Relaxed structures from a DFT study of one CO2 molecule in amorphous TiSi2O6

They can include metastable forms, forms that only their symmetry keeps from distorting, and reference structures, such as a clean host or a free molecule. Many lattices were held, and may come from another functional. Learned potentials proposed many of the starting structures, and made any amorphous part.

A cell of the film with one added CO2 (1 C, 74 O, 24 Si and 12 Ti atoms), relaxed in r2SCAN+rVV10:
111
Lattice="11.7657 0.1765 -0.2044 0.1759 11.9293 0.0032 -0.2019 0.0015 11.8138" pbc="T T T"
O 9.038 7.579 0.419
O 7.1 1.996 0.522
Si 7.578 8.37 0.456
O 10.235 10.484 0.546
O 0.034 0.273 0.676
O 3.487 2.349 0.756
O 9.772 2.563 0.901
O 7.579 9.874 1.049
Si 4.82 7.744 1.076
Ti 11.577 2.084 1.26
O 6.43 7.576 1.263
Si 8.386 2.049 1.51
Ti 2.826 10.23 1.544
O 4.306 9.197 1.553
Ti 8.991 10.674 1.796
O 8.478 0.444 1.963
O 4.097 6.673 2.031
Si 2.863 2.896 2.14
O 2.663 4.515 2.155
O 1.407 9.313 2.211
O 1.403 2.284 2.351
O 3.401 11.651 2.506
O 8.011 2.905 2.838
Si 2.961 5.905 2.895
O 10.941 1.502 3.019
O 1.634 6.819 3.045
O 11.045 8.221 2.97
O 4.008 2.578 3.244
Si 0.899 8.228 3.287
O 8.935 9.71 3.526
O 6.157 10.96 3.672
O 8.795 7.11 3.894
Si 9.829 8.345 4.02
Ti 4.368 11.318 3.989
Si 7.815 2.404 4.361
O 3.474 5.616 4.389
Si 10.488 1.093 4.484
O 6.292 1.916 4.517
Si 4.71 2.223 4.649
O 3.713 9.773 4.587
Ti 7.365 10.131 4.646
O 8.851 1.193 4.668
O 1.127 8.824 4.797
O 10.996 11.415 4.752
O 6.033 5.63 4.881
O 4.066 0.806 5.129
Ti 7.399 6.811 5.059
O 6.777 8.518 5.168
O 8.127 3.608 5.409
Si 4.589 5.11 5.434
O 10.338 8.716 5.521
O 4.544 3.501 5.625
Ti 11.781 10.1 5.648
O 11.122 1.933 5.732
Ti 2.895 9.454 6.202
O 7.669 11.027 6.151
O 8.331 6.273 6.485
O 1.549 10.646 6.461
Ti 8.599 4.51 6.88
O 4.249 5.763 6.864
O 2.599 7.816 6.942
O 10.385 4.205 7.168
O 4.178 10.168 7.249
O 1.647 5.374 7.442
Ti 10.968 2.134 7.542
Si 2.926 6.364 7.593
O 10.923 6.803 7.62
O 8.49 9.017 7.603
O 11.435 9.795 7.695
Si 7.856 10.506 7.687
Ti 10.167 8.386 7.931
O 11.445 0.455 8.062
O 7.398 4.391 8.215
Ti 0.015 5.066 8.184
O 9.322 2.085 8.352
O 6.467 10.559 8.454
O 8.839 11.503 8.473
Si 5.01 9.927 8.61
O 0.401 2.891 8.804
O 5.112 8.345 8.839
Si 0.293 10.804 8.901
O 1.888 10.71 9.085
O 3.312 6.517 9.164
Si 8.659 0.955 9.32
Si 7.162 5.107 9.649
O 5.848 6.016 9.688
O 9.928 8.193 9.727
O 7.191 1.457 9.75
Si 4.69 7.119 9.781
O 4.351 10.65 9.892
O 0.21 5.005 9.975
O 8.476 6.023 9.971
O 11.432 10.72 10.159
O 2.388 3.413 10.333
Si 0.754 3.483 10.329
Si 2.891 11.214 10.255
O 2.741 0.881 10.391
O 4.9 2.365 10.536
Si 8.743 7.499 10.569
O 7.309 8.367 10.619
O 9.497 0.632 10.667
O 7.031 3.943 10.736
Si 6.479 2.43 10.84
Si 3.35 2.266 10.97
O 4.359 7.613 11.294
Si 10.752 11.559 11.353
O 0.142 2.843 11.645
O 4.074 4.945 11.635
O 2.368 10.585 11.64
C 3.012 5.44 11.653
O 1.984 5.986 11.705
